Simulation summary

- Sc3Au5 (space group P4/mmm): DFT-r2SCAN interband ε2 (0.5 eV) 38, interband ε2 (0.75 eV) 29, interband ε2 (1 eV) 12, interband ε2 (1.25 eV) 11, interband ε2 (1.5 eV) 13, interband ε2 (2 eV) 15
- C15H15NO2 (space group P-1): r2SCAN+rVV10 electron mass (at 7° from [011]) 2.9 m_e, electron mass (at 17° from the normal to the bc plane) 5.0 m_e, electron mass (at 19° from [01−1]) 31 m_e